Calculated properties

| formula | space group | system | method | remark | ν$_{res}$, lowest resonant scattering frequency of phonons, sharp or broad, from phase shifts [THz] |
|---|---|---|---|---|---|
| cubic BN | - | phosphorus-for-boron substitution (PB), neutral | HSE06 (partly with r²SCAN force constants) + T-matrix | not checked against measurements; from a small supercell, whose images affect the defect strongly | 9.9 |
| 3C-SiC | F$\bar{4}$3m | iodine-for-carbon substitution (IC), charge +1 | PBEsol (partly with r²SCAN force constants) + T-matrix | not checked against measurements; the defect's scattering is probably a little low; a charged defect's resonance can depend on the cell's size; from a small supercell, whose images affect the defect strongly | 3.3 |
| wurtzite GaN | - | oxygen interstitial ($\mathrm{O_{i}}$), charge +1, 1 unpaired electron | r²SCAN + T-matrix | not checked against measurements; the defect's scattering is probably a little low; a charged defect's resonance can depend on the cell's size; leaves out scattering by the defect's spin or reorientation | 4.0 |
| cubic InAs | F$\bar{4}$3m | nickel-for-indium substitution (NiIn), neutral, 3 unpaired electrons | r²SCAN + T-matrix | not checked against measurements; leaves out scattering by the defect's spin or reorientation; the change in the bonds probably reaches beyond the atoms calculated; the host's gap nearly or wholly closes in this functional | 2.0 |
| rutile SnO2 | P42/mnm | Be on Sn's site, charge -2, Be relaxed off the site | r²SCAN + T-matrix | not checked against measurements; the defect's scattering is probably a little low; a charged defect's resonance can depend on the cell's size | 4.6 |
| c-In$_2$O$_3$ | - | indium vacancies, S6-symmetric In site, charge -3 | HSE06 (partly with r²SCAN force constants) + T-matrix | not checked against measurements; the defect's scattering is probably a little low; a charged defect's resonance can depend on the cell's size; a lower structure may have been missed; this charge state may not be the stable one | 4.0 |
| rhombohedral ZnInGaO$_4$ | R3m | phosphorus-for-gallium substitution (PGa), ordered model, charge +2 | r²SCAN + T-matrix | not checked against measurements; the defect's scattering is probably a little low; a charged defect's resonance can depend on the cell's size; the real, disordered material conducts heat much less well | 4.4 |
| α-Al2O3 | R-3c | P on O's site, charge -1 | r²SCAN + T-matrix | not checked against measurements; the defect's scattering is probably a little low; a charged defect's resonance can depend on the cell's size | 4.9 |
| wurtzite AlN | P6$_3$mc | silicon-for-nitrogen substitution (SiN), charge -1 | PBEsol (partly with r²SCAN force constants) + T-matrix | not checked against measurements; the defect's scattering is probably a little low; a charged defect's resonance can depend on the cell's size; the change in the bonds probably reaches beyond the atoms calculated | 4.6 |
| c-Si | - | magnesium interstitial ($\mathrm{Mg_{i}}$), charge +2 | PBEsol (partly with r²SCAN force constants) + T-matrix | not checked against measurements | 6.6 |
| zinc-blende InP | - | aluminum interstitial ($\mathrm{Al_{i}}$), charge +3 | HSE06 (partly with r²SCAN force constants) + T-matrix | not checked against measurements; the defect's scattering is probably a little low; a charged defect's resonance can depend on the cell's size | 3.4 |
| β-Si$_3$N$_4$ | P6$_3$/m | nitrogen vacancies, 6h N site, charge +1 | HSE06 (partly with r²SCAN force constants) + T-matrix | not checked against measurements; the defect's scattering is probably a little low; a charged defect's resonance can depend on the cell's size; this method makes the pure crystal's conductivity far too high; a lower structure may have been missed; this charge state may not be the stable one | 3.2 |